PET-MAD-S 1.6 (machine-learned potential) predicts that fluorite-type SiO2 in Fm-3m, No. 225 has an energy relative to the C2/c structure of 1333 meV/atom.